gaseous SiH3(NMe2); PBE0-D3(BJ); total dipole moment 0.99 D; E(HOMO) -6.41 eV; computed H-L gap 6.18 eV; zero-point correction 281.1 kJ/mol; entropy at 298 K and standard pressure 327 J/(mol K); harmonic frequency of the mode with the highest IR intensity 968 cm-1
(2×1) Si(100) with one fluorine atom chemisorbed on each atom of the surface dimers, etch step (*Si)2SiF2 + HCl(g) → (*Si)SiClF2 + *SiH (HCl breaking the Si-Si back bond; once the site has reacted with 1 F2), 1.18 nm² cell; transition-state theory on r²SCAN+rVV10 (remark: this method missed its lab check on barriers); log10 reaction rate (s⁻¹ per free site, from gas, 1 Torr, 25 °C) -20.8; log10 reaction rate (s⁻¹ per free site, from gas, 1 Torr, 250 °C) -10.6; log10 reaction rate (s⁻¹ per free site, from gas, 1 Torr, 600 °C) -5.0; log10 of the elementary-step rate constant in s⁻¹ from the adsorbed state at T = 25 °C -14.8; log10 of the elementary-step rate constant in s⁻¹ from the adsorbed state at T = 250 °C -3.4
Ta$_{2}$Be$_{17}$ in R$\bar{3}$m, rhombohedral, r2SCAN structure; PBEsol + Boltzmann transport with a constant mean free path (remark: the same calculation in r2SCAN missed its lab check); effective carrier density derived from the magnitude of the averaged Hall coefficient at 295 K 2.11 ×10²² cm⁻³; Hall mobility μ$_{H}$ at 295 K per nanometer of mean free path 1.90 cm²/Vs
the gas-phase dissociative electron attachment e⁻ + GeH3(NMe2) → GeH3⁻ + NMe2; PBE0-D3(BJ)//ωB97X-D3(BJ) (remark: not checked against measurements); E$_{th}$ (thermochemical, 0 K) 1.30 eV